β-tin, (110) surface plane, 10.5 Å slab
functional: WC
remark: doubtful: it includes the strain energy of another functional's geometry
γ_surf: 0.63 J/m^2
experiment: Sn (I41/amd): mean surface energy = 0.68 J/m² (polycrystal)

Be₃Zn₃Se₃Te₂S (space group P31m, No. 157)
functional: RPBE
enthalpy of formation: -0.47 eV per atom

Al₃PAsSb (space group Imm2, No. 44)
functional: MACE-MPA-0 (machine-learned potential)
enthalpy of formation: -0.38 eV per atom

ZrWSi (space group Ima2), (010) surface, 6.2 Å film
functional: GGA-PBEsol
avg. NN distance r_NN: 2.509 Å
slab thickness d between the centres of the outermost atoms: 5.063 Å
separation of the closest pair of atoms: 2.344 Å